Computed values

optB88-vdW gives Pb3Zn2S5 [No. 160] a conduction-band effective mass of 0.22 m₀. rSCAN predicts that RbNa2H2F [No. 139] has a conduction-band effective mass of 1.14 m₀. r2SCAN predicts that CuSiO3 [No. 51] (remark: not the ground state) has a maximum spin magnetic moment on a single atom of 0.695 Bohr magnetons. PBEsol gives YTaO4 [No. 12] (remark: without LO-TO splitting) a top zone-centre optical mode of 842 cm-1. Measurements on YTaO4 (M fergusonite (monoclinic)) find a highest zone-centre phonon of 825 cm⁻¹ (Raman-active modes only, Raman spectroscopy).